Calculations on a Co interstitial (Co(i)) in baddeleyite-type HfO2 (net spin 1 μB at charge -2 and 0 μB at charge -3) with HISS (remark: one charge is never the lowest (negative U); may be a broken-symmetry spin state; the host also self-traps holes; such values missed their lab check) yield a PL FWHM (0 K, hole capture, initial charge -3) of 0.46 eV.
With r2SCAN meta-GGA, we obtain for a W-on-Zr substitution (W(Zr)) in baddeleyite (O2Zr) (net spin 1 μB at charge +1 and 2 μB at charge 0) (remark: the host also self-traps holes; such values missed their lab check) a PL FWHM (0 K, hole capture, initial charge 0) of 0.52 eV.
Calculations on interstitial Rh in diamond cubic Si (Fd-3m) (net spin 2 μB at charge +1 and 1 μB at charge 0) with HSE06 hybrid DFT (remark: such values missed their lab check) yield an emission linewidth at 0 K for electron capture by the +1 charge state of 0.03 eV.
With DD-r2SCAN, we obtain for a vacancy–Ca defect pair (V(N)–Ca(Ga)) in hexagonal GaN (net spin 1 μB at charge +1 and 0 μB at charge 0) (remark: such values missed their lab check) an emission linewidth at 0 K for electron capture by the +1 charge state of 0.41 eV.
Calculations on S on Si's site in 4H-SiC (P63mc) (on the quasi-cubic site of Si, net spin 1 μB at charge -1 and 0 μB at charge -2) with r2SCAN meta-GGA (remark: one charge would lose its carrier to a band; such values missed their lab check) yield a PL FWHM (0 K, hole capture, initial charge -2) of 0.33 eV.
Calculations on a Ta-on-Si substitution (Ta(Si)) in beta-N4Si3 (net spin 0 μB at charge -1 and 1 μB at charge -2) with HISS (remark: the spin is unsure; such values missed their lab check) yield a PL FWHM (0 K, hole capture, initial charge -2) of 0.54 eV.
Calculations on a vacancy of O next to a vacancy of O in β-Ga2O3 (C2/m) (on the O site with 3 Ga neighbours at a mean 1.91 Å and the O site with 3 Ga neighbours at a mean 1.87 Å, net spin 0 μB at charge +2 and 1 μB at charge +1) with HISS (remark: one charge is never the lowest (negative U); the host also self-traps holes; such values missed their lab check) yield a PL FWHM (0 K, hole capture, initial charge +1) of 0.49 eV.
Calculations on Ga on Ge's site next to a vacancy of Ge in diamond-cubic Ge (Fd-3m) (net spin 1 μB at charge -2 and 0 μB at charge -3) with HSE06 hybrid DFT (remark: less sure for a partly filled level; depends on the cell's size; such values missed their lab check) yield an emission linewidth at 0 K for electron capture by the -2 charge state of 0.06 eV and a PL FWHM (0 K, hole capture, initial charge -3) of 0.05 eV.
Calculations on a vacancy–Hf defect pair (V(O)–Hf(Si)) in low quartz (O2Si) (net spin 1 μB at charge +1 and 0 μB at charge 0) with DD-r2SCAN (remark: one charge is never the lowest (negative U); such values missed their lab check) yield an emission linewidth at 0 K for electron capture by the +1 charge state of 0.71 eV and a PL FWHM (0 K, hole capture, initial charge 0) of 0.69 eV.
Calculations on an In monovacancy (V(In)) in GaInO4Zn (P2/m) (with its cations ordered, on the In site with 6 O neighbours at a mean 2.19 Å, net spin 2 μB at charge -1 and 1 μB at charge -2) with HISS (remark: one charge is never the lowest (negative U); such values missed their lab check) yield an emission linewidth at 0 K for electron capture by the -1 charge state of 0.53 eV.
Calculations on a Fe interstitial (Fe(i)) in zinc blende Si0.5Ge0.5 (an ordered alloy, net spin 3 μB at charge +1 and 2 μB at charge 0) with DD-r2SCAN (remark: such values missed their lab check) yield an emission linewidth at 0 K for electron capture by the +1 charge state of 0.11 eV and a PL FWHM (0 K, hole capture, initial charge 0) of 0.11 eV.
With DD-r2SCAN, we obtain for a Pt-on-Hf substitution (Pt(Hf)) in ordered Hf0.5Zr0.5O2 (Pc) (net spin 1 μB at charge -1 and 0 μB at charge -2, in a metastable form at charge -1) (remark: such values missed their lab check) an emission linewidth at 0 K for electron capture by the -1 charge state of 0.58 eV.